[DFT (r2SCAN)] MnPd₆Zn₃ (No. 11): energy of formation = -0.52 eV/atom
[DFT (r2SCAN)] Cu₂GePd (No. 69): reflectance (450 nm) = 47 %, reflectance (550 nm) = 58 %, reflectance (633 nm) = 65 %, reflectance (650 nm) = 66 %
[DFT (r2SCAN)] Sr4AgZn (P4/mmm): energy of formation = -0.14 eV/atom
[r2SCAN+rVV10] C₁₆H₁₄CoN₄O₂S₂ (No. 2): mean Bader charge (Co) = 1.30 e, mean Bader charge (C) = 0.31 e, mean Bader charge (O) = -1.19 e, mean Bader charge (N) = -1.37 e, mean Bader charge (H) = 0.09 e, mean Bader charge (S) = 0.20 e